Simulation summary

formula	symmetry	theory	result
monoclinic W$_{4}$Te$_{7}$S	Pm	r²SCAN+D3(BJ)	mass density 9.145 g/cm³; average nearest-neighbor distance ⟨d$_{NN}$⟩ 2.688 Å; a-axis length 6.164 Å; unit-cell edge length b 3.457 Å; c lattice constant 14.15 Å; cell angle beta (conventional cell) 90.93 degrees
Cu2SnS2Se	Cmc21	DFT-r2SCAN	mass density 5.118 g/cm³; average nearest-neighbor distance ⟨d$_{NN}$⟩ 2.341 Å; a-axis length 11.63 Å; unit-cell edge length b 6.729 Å; c lattice constant 6.447 Å; mean nearest-neighbour (NN) distance of copper for a coordination number of 4 2.337 Å
monoclinic Cu$_{2}$Ga$_{2}$TeS$_{3}$	C2	DFT-r2SCAN	mass density 4.948 g/cm³; average nearest-neighbor distance ⟨d$_{NN}$⟩ 2.338 Å; a-axis length 12.14 Å; unit-cell edge length b 5.482 Å; c lattice constant 5.514 Å; cell angle beta (conventional cell) 116.3 degrees
tetragonal TiRh$_{4}$ZnInGa	I$\bar{4}$m2	DFT-r2SCAN	mass density 10.18 g/cm³; average nearest-neighbor distance ⟨d$_{NN}$⟩ 2.628 Å; a-axis length 6.106 Å; c lattice constant 12.42 Å; mean nearest-neighbour (NN) distance of zinc for a coordination number of 8 2.626 Å; mean nearest-neighbour (NN) distance of indium for a coordination number of 8 2.693 Å
Pb3GeSi14C2	Pm	DFT-r2SCAN	mass density 4.454 g/cm³; average nearest-neighbor distance ⟨d$_{NN}$⟩ 2.262 Å; a-axis length 6.720 Å; unit-cell edge length b 3.860 Å; c lattice constant 16.13 Å; cell angle beta (conventional cell) 98.04 degrees
tetragonal CsCdBrCl$_{2}$	P4/mmm	DFT-r2SCAN	mass density 4.277 g/cm³; average nearest-neighbor distance ⟨d$_{NN}$⟩ 2.882 Å; mean nearest-neighbour (NN) distance of chlorine for a coordination number of 2 2.639 Å; mean nearest-neighbour (NN) distance of bromine for a coordination number of 2 2.760 Å
tetragonal Cs$_{3}$Ag$_{2}$Cl$_{3}$IBr	I$\bar{4}$m2	DFT-HSE06	mass density 3.858 g/cm³; average nearest-neighbor distance ⟨d$_{NN}$⟩ 3.016 Å; a-axis length 5.366 Å; c lattice constant 27.73 Å; mean nearest-neighbour (NN) distance of bromine for a coordination number of 4 2.887 Å; mean nearest-neighbour (NN) distance of iodine for a coordination number of 4 2.887 Å
monoclinic Ni$_{2}$CuTeS$_{5}$	Cm	r²SCAN+D3(BJ)	mass density 5.219 g/cm³; average nearest-neighbor distance ⟨d$_{NN}$⟩ 2.279 Å; a-axis length 11.20 Å; unit-cell edge length b 3.464 Å; c lattice constant 7.740 Å; cell angle beta (conventional cell) 96.70 degrees